Simulation summary

Crystal; Theory; Imaginary frequency of the transition state (absolute value) [cm^-1]; Length of the C-H bond being cleaved at the first-order saddle point [angstrom]; Length of the Ta-C bond being cleaved at the first-order saddle point [angstrom]; Ta-H distance of the forming bond at the TS [angstrom]
the gas-phase reaction Ta(tBu)F4 → TaHF4 + Me2C=CH2; PBE0-D3(BJ); 514; 1.581; 2.481; 1.801